BN [F-43m], N on B's site, charge -1, spin 1/2, about Cs symmetry, nucleus: N with 2 N at 1.43 Å, part of the defect, 1.9 Å from the atom with the most spin by DD-PBE0 on HSE06 geometries => isotropic ¹⁴N hyperfine coupling a 293 MHz, axial ¹⁴N hyperfine coupling b (A∥ = a + 2b) 18.6 MHz, quadrupole coupling eQVzz/h of ¹⁴N -8.70 MHz, net spin on the atom (in its Voronoi cell) 0.404 electrons
AlN, Se_N, charge 0, spin 1/2, about Cs symmetry, nucleus: N with 4 Al at 1.85 to 1.90 Å, 3.25 Å from the atom with the most spin by PBEsol on HSE06 geometries => isotropic ¹⁴N hyperfine coupling a 32.1 MHz, axial ¹⁴N hyperfine coupling b (A∥ = a + 2b) 1.68 MHz, quadrupole coupling eQVzz/h of ¹⁴N -0.09 MHz, net spin on the atom (in its Voronoi cell) 0.052 electrons
GaN, Ca_Ga–Mn_Ga complex, charge 0, spin 3/2, about Cs symmetry, nucleus: N with 1 Mn at 1.77 Å, 2 Ga at 1.97 Å and 1 Ca at 2.29 Å, 1.77 Å from the atom with the most spin by PBEsol on HSE06 geometries => isotropic ¹⁴N hyperfine coupling a -2.55 MHz, axial ¹⁴N hyperfine coupling b (A∥ = a + 2b) -1.07 MHz, quadrupole coupling eQVzz/h of ¹⁴N 1.17 MHz, net spin on the atom (in its Voronoi cell) 0.013 electrons
β-Si3N4 [P63/m], vanadium (V, which isn't a vacancy) on Si's site, charge 0, spin 1/2, about Cs symmetry, nucleus: N with 2 Si at 1.72 Å and 1 V at 1.87 Å, 1.87 Å from the atom with the most spin by DFT-HSE06 => isotropic ¹⁴N hyperfine coupling a -4.06 MHz, axial ¹⁴N hyperfine coupling b (A∥ = a + 2b) 1.82 MHz, quadrupole coupling eQVzz/h of ¹⁴N -1.67 MHz, field-gradient asymmetry η 0.64, net spin on the atom (in its Voronoi cell) 0.025 electrons, net s spin on the atom (in its PAW sphere) -0.001 electrons